Crystal, Symmetry, Method, "Phonon contribution to the resistivity at T = 300 K along the best-conducting axis, including spin-orbit effects [uOhm cm]", Ratio of the largest to the smallest principal resistivity with spin-orbit coupling (SOC), "Phonon-limited resistivity at 77 K from the Ziman formula, including spin-orbit coupling [uOhm cm]", "Phonon-limited temperature coefficient of resistivity α (300 K, SOC included) [% per K]", "Electron transport lifetime τtr at 300 K (Drude model, SOC included) [fs]", "Unscreened plasma energy ħω_p (PBEsol, spin-orbit interaction included) [eV]"
CsAu2In3 intermetallic, R-3m, GGA-PBEsol, 19.44, 45.94, 6.35, 0.341, 13.0, 3.61
Mo4Ta2C3N3, Imm2, GGA-PBEsol, 7.00, 4.17, 0.59, 0.475, 55.7, 2.88
Ti5ReOs4 intermetallic, R-3m, GGA-PBEsol, 7.36, 1.14, 0.90, 0.384, 31.4, 4.51
Pt3TeSe3, R3m, GGA-PBEsol, 17.34, 2.93, 4.08, 0.353, 13.8, 4.00
SbPo2Te2, R-3m, GGA-PBEsol, 31.84, 1.51, 8.16, 0.339, 4.9, 5.27